Calculated properties

fcc copper (111)/orthorhombic SrGa2Te4 (010) stack / r2SCAN+rVV10 (remark: this method failed a lab check: work of separation) / work of separation 0.771 J/m²
Cmcm AgCuS(100) on R-3m NaYS2(0001), fit 2 / r2SCAN+rVV10 with HSE06 band edges / valence offset (film less substrate) 0.827 eV / conduction offset (film less substrate) -1.23 eV
cubic scandium trialuminide (100)/rhombohedral germanium telluride (11-20) stack / r2SCAN+rVV10 (remark: this method failed a lab check: work of separation) / work of separation 1.36 J/m²
film of tetragonal cadmium tin phosphide (110) on cubic cadmium telluride (110) / r2SCAN+rVV10 with HSE06 band edges / valence offset (film less substrate) 0.517 eV / conduction offset (film less substrate) 0.425 eV